Computed values

crystal  system  method  remark  net growth per cycle of molybdenum at a deposition temperature of 300 °C [atoms/nm²]
thermal atomic layer deposition of molybdenum on Mo(110) with MoCp(CO)2(NO) as the precursor and H<sub>2</sub>O<sub>2</sub> as the co-reactant  doses: 10 Pa for 2 s then 100 Pa for 10 s, with 5 s purges  a mean-field microkinetic model on r²SCAN+rVV10//rev-vdW-DF2 (worse than guessing on published processes)  this model missed its lab check; the model has no sink for the precursor's carbon, so any that stays limits growth; saturation is unsure, as dense layers rebuild the surface; no growth of Mo, with solid MoO2 favoured; that may be false, as this functional puts deposition too far uphill; not yet steady  0.0093